DFT results

[ωB97X-D3(BJ)] post-reactive complex for TaF5 + Ga(CH3)3 → Ta(CH3)F4 + Ga(CH3)2F (ligand exchange, gas phase), multiplicity = 1: entropy relative to the separated reactants at 298 K and 1 bar = -166.3 J/(mol K), F–Ga bond length (additional bond between the reactants) = 2.00 Å, MBO of the extra F–Ga bond between the two reactants = 0.37, total Hirshfeld charge of the reactant 1 fragment = -0.20 e
[ωB97X-D3(BJ)] association complex formed by Sc(CH3)2Br and Al(CH3)3 in the gas phase before they exchange ligands to yield Sc(CH3)3 and Al(CH3)2Br, multiplicity = 1: entropy relative to the separated reactants at 298 K and 1 bar = -213.7 J/(mol K), Sc–Al bond length (additional bond between the reactants) = 2.79 Å, MBO of the extra Sc–Al bond between the two reactants = 0.17, C–Al bond length (additional bond between the reactants) = 2.11 Å, MBO of the extra C–Al bond between the two reactants = 0.58, total Hirshfeld charge of the reactant 1 fragment = 0.00 e
[ωB97X-D3(BJ)] product complex of the gas-phase protolysis Hf(N(CH3)2)3Cp + HI → Hf(N(CH3)2)2CpI + HN(CH3)2, multiplicity = 1: entropy relative to the separated reactants at 298 K and 1 bar = -180.5 J/(mol K), total Hirshfeld charge of the reactant 1 fragment = 0.16 e
[ωB97X-D3(BJ)] reactant complex of the gas-phase ligand exchange Ti(N(CH3)2)4 + BCl3 → Ti(N(CH3)2)3Cl + BCl2N(CH3)2, multiplicity = 1: entropy relative to the separated reactants at 298 K and 1 bar = -214.5 J/(mol K), Ti–Cl bond length (additional bond between the reactants) = 2.86 Å, MBO of the extra Ti–Cl bond between the two reactants = 0.25, total Hirshfeld charge of the reactant 1 fragment = 0.17 e
[ωB97X-D3(BJ)] bound adduct of Sb(N(CH3)2)3 and H that precedes the gas-phase abstraction to Sb(CH3NCH2)(N(CH3)2)2 + H2, 2S+1 = 2: entropy relative to the separated reactants at 298 K and 1 bar = -95.0 J/(mol K), Sb–H bond length (additional bond between the reactants) = 1.81 Å, MBO of the extra Sb–H bond between the two reactants = 0.76, total Hirshfeld charge of the reactant 1 fragment = 0.07 e, net unpaired spin population on the atoms from the first reactant = 0.77
[ωB97X-D3(BJ)] post-reactive complex for SiH2I2 + In(CH3)3 → SiHI2CH3 + InH(CH3)2 (ligand exchange, gas phase), multiplicity = 1: entropy relative to the separated reactants at 298 K and 1 bar = -172.2 J/(mol K), I–In bond length (additional bond between the reactants) = 3.04 Å, MBO of the extra I–In bond between the two reactants = 0.26, total Hirshfeld charge of the reactant 1 fragment = 0.04 e
[ωB97X-D3(BJ)] gas-phase complex formed between RhCl(PF3)2 and (CH3)2NNH2 before protolysis releases HCl and leaves Rh(CH3N(CH3)NH)(PF3)2, multiplicity = 1: entropy relative to the separated reactants at 298 K and 1 bar = -185.4 J/(mol K), total Hirshfeld charge of the reactant 1 fragment = -0.25 e
[ωB97X-D3(BJ)] Ti(CH3)Cl3···SiH3N(CH3)2 reactant complex on the gas-phase ligand-exchange pathway to Ti(N(CH3)2)Cl3 + SiH3CH3, multiplicity = 1: entropy relative to the separated reactants at 298 K and 1 bar = -194.9 J/(mol K), total Hirshfeld charge of the reactant 1 fragment = -0.19 e
[ωB97X-D3(BJ)] reactant adduct in the vapor-phase protolysis step NbI5 + H2O2 → Nb(OOH)I4 + HI, multiplicity = 1: entropy relative to the separated reactants at 298 K and 1 bar = -157.8 J/(mol K), total Hirshfeld charge of the reactant 1 fragment = -0.07 e
[ωB97X-D3(BJ)] reactant adduct of the vapor-phase abstraction step TaF5 + GeH3 → TaF4 + GeH3F, 2S+1 = 2: entropy relative to the separated reactants at 298 K and 1 bar = -133.5 J/(mol K), Ta–Ge bond length (additional bond between the reactants) = 3.03 Å, MBO of the extra Ta–Ge bond between the two reactants = 0.33, total Hirshfeld charge of the reactant 1 fragment = -0.21 e, net unpaired spin population on the atoms from the first reactant = 0.31
[ωB97X-D3(BJ)] an intermediate of the gas-phase ligand exchange WH3Cl2 + AlH3 → WH4Cl + AlH2Cl, doublet, with both the old and the new bonds: entropy relative to the separated reactants at 298 K and 1 bar = -156.8 J/(mol K), W–Al bond length (additional bond between the reactants) = 2.56 Å, MBO of the extra W–Al bond between the two reactants = 0.50, W–H bond length (additional bond between the reactants) = 1.97 Å, MBO of the extra W–H bond between the two reactants = 0.34, total Hirshfeld charge of the reactant 1 fragment = -0.18 e
[ωB97X-D3(BJ)] the reactant complex of the gas-phase protolysis Mo(OH)3Cl + H2O → Mo(OH)4 + HCl, triplet: entropy relative to the separated reactants at 298 K and 1 bar = -127.5 J/(mol K), total Hirshfeld charge of the reactant 1 fragment = -0.20 e, net unpaired spin population on the atoms from the first reactant = 1.96
[ωB97X-D3(BJ)] an intermediate of the gas-phase ligand exchange Mo(CH2CHCH2)4 + AlH3 → MoH(CH2CHCH2)3 + AlH2(CH2CHCH2), singlet, with both the old and the new bonds: entropy relative to the separated reactants at 298 K and 1 bar = -129.4 J/(mol K), Mo–Al bond length (additional bond between the reactants) = 3.35 Å, MBO of the extra Mo–Al bond between the two reactants = 0.23, total Hirshfeld charge of the reactant 1 fragment = 0.16 e
[ωB97X-D3(BJ)] product complex of the gas-phase abstraction Ir(acac)3 + OH → Ir(CH3C(O)CHC(CH2)O)(acac)2 + H2O, doublet; acac: acetylacetonate: entropy relative to the separated reactants at 298 K and 1 bar = -114.6 J/(mol K), total Hirshfeld charge of the reactant 1 fragment = 0.24 e, net unpaired spin population on the atoms from the first reactant = 1.00
[ωB97X-D3(BJ)] product complex of the gas-phase ligand exchange Co(acac)2 + AlH(CH3)2 → CoH(acac) + Al(acac)(CH3)2, quartet; acac: acetylacetonate: entropy relative to the separated reactants at 298 K and 1 bar = -179.2 J/(mol K), total Hirshfeld charge of the reactant 1 fragment = 0.17 e, net unpaired spin population on the atoms from the first reactant = 2.93
[ωB97X-D3(BJ)] association complex formed by NiHCl and SiH4 in the gas phase before they exchange ligands to yield NiH2 and SiH3Cl, triplet spin state: entropy relative to the separated reactants at 298 K and 1 bar = -123.5 J/(mol K), Ni–Si bond length (additional bond between the reactants) = 2.46 Å, MBO of the extra Ni–Si bond between the two reactants = 0.39, Ni–H bond length (additional bond between the reactants) = 1.95 Å, MBO of the extra Ni–H bond between the two reactants = 0.18, total Hirshfeld charge of the reactant 1 fragment = -0.22 e
[ωB97X-D3(BJ)] reactant complex of the gas-phase ligand exchange Ru(CH3)Cp(CO)2 + Zn(C2H5)2 → Ru(C2H5)Cp(CO)2 + Zn(C2H5)(CH3), multiplicity = 1: entropy relative to the separated reactants at 298 K and 1 bar = -184.7 J/(mol K), total Hirshfeld charge of the reactant 1 fragment = 0.13 e
[ωB97X-D3(BJ)] pre-reactive complex for the oxidative addition reaction CuI + CH3CH2I → Cu(C2H5)I2 in the gas phase, multiplicity = 1: entropy relative to the separated reactants at 298 K and 1 bar = -133.6 J/(mol K), total Hirshfeld charge of the reactant 1 fragment = -0.25 e
[ωB97X-D3(BJ)] the product complex of the gas-phase reaction Hf(CH3O)(MeCp)2(CH3) + SiH(NH2)3 → HfH(CH3O)(MeCp)(CH3) + Si(NH2)3(cyclo[C(CH3)CHCHCHCH]), singlet; second reactant: a molecular model of a hydride on nitride; surface modeled: silicon nitride: entropy relative to the separated reactants at 298 K and 1 bar = -199.6 J/(mol K), r(Hf-N) for the shorter additional inter-reactant bond = 2.43 Å, Mayer bond order of the shorter additional Hf-N bond between the two reactants = 0.34, d(Hf–N) of the longer extra bond linking the two reactants = 2.47 Å, bond order (Mayer) of the longer extra hafnium–nitrogen bond joining the two reactants = 0.33, Hf–Si bond length (additional bond between the reactants) = 3.11 Å
[ωB97X-D3(BJ)] reactant complex of the gas-phase ligand exchange Cu(dmap)2 + Al(CH3)2Cl → Cu(dmap)Cl + Al(dmap)(CH3)2, doublet; dmap: 1-dimethylamino-2-propoxide: entropy relative to the separated reactants at 298 K and 1 bar = -203.7 J/(mol K), total Hirshfeld charge of the reactant 1 fragment = 0.32 e, net unpaired spin population on the atoms from the first reactant = 1.00
[ωB97X-D3(BJ)] post-reactive complex for InHF2 + SiH4 → InH2F + SiH3F (ligand exchange, gas phase), multiplicity = 1: entropy relative to the separated reactants at 298 K and 1 bar = -131.1 J/(mol K), F–Si bond length (additional bond between the reactants) = 2.56 Å, MBO of the extra F–Si bond between the two reactants = 0.13, total Hirshfeld charge of the reactant 1 fragment = -0.07 e
[ωB97X-D3(BJ)] the reactant complex of the gas-phase abstraction Rh(EtCp)(cod) + CH3 → Rh(cyclo[C(CH2CH2)CHCHCHCH])(cod) + CH4, doublet; cod: 1,5-cyclooctadiene: entropy relative to the separated reactants at 298 K and 1 bar = -95.8 J/(mol K), total Hirshfeld charge of the reactant 1 fragment = -0.02 e, net unpaired spin population on the atoms from the first reactant = 0.04
[ωB97X-D3(BJ)] reactant complex of the gas-phase protolysis NiCp2 + PH3 → Ni(PH2)Cp + CpH, triplet spin state: entropy relative to the separated reactants at 298 K and 1 bar = -91.9 J/(mol K), total Hirshfeld charge of the reactant 1 fragment = -0.01 e, net unpaired spin population on the atoms from the first reactant = 2.00
[ωB97X-D3(BJ)] reactant complex of the gas-phase reaction MoH2Cp2 + Si(NH2)(OSiH3)3 → MoH(NHSi(OSiH3)3)Cp2 + H2, singlet; second reactant: a molecular model of an amino group on oxide; surface modeled: silicon oxynitride: entropy relative to the separated reactants at 298 K and 1 bar = -189.1 J/(mol K), total Hirshfeld charge of the reactant 1 fragment = 0.09 e